Simulation summary

crystal; symmetry; method; result
Ni₂La₃O₇-2222; Cmcm, No. 63; r2SCAN+U; "imaginary part of the interband dielectric function at 3 eV 0.68; imaginary part of the interband dielectric function at 5 eV 1.7"
YTa2Ga4; I4/mmm; DFT (r2SCAN); "imaginary part of the interband dielectric function at 0.5 eV 30; imaginary part of the interband dielectric function at 0.75 eV 32; imaginary part of the interband dielectric function at 1 eV 33; imaginary part of the interband dielectric function at 1.25 eV 25; imaginary part of the interband dielectric function at 1.5 eV 19; imaginary part of the interband dielectric function at 2 eV 18"